Rh$_{2}$Pd$_{2}$Pt$_{3}$ (C2/m, monoclinic) / r2SCAN / site moments (Rh): 0.96 μB / site moments (Pd): 0.39 μB
Ba$_{2}$GaAl$_{4}$Si$_{3}$ (P$\bar{4}$m2, tetragonal) / r2SCAN / mean Bader basin volume (Ba): 25.5 Å³ / mean Bader basin volume (Ga): 25.9 Å³ / mean Bader basin volume (Al): 12.3 Å³ / mean Bader basin volume (Si): 31.8 Å³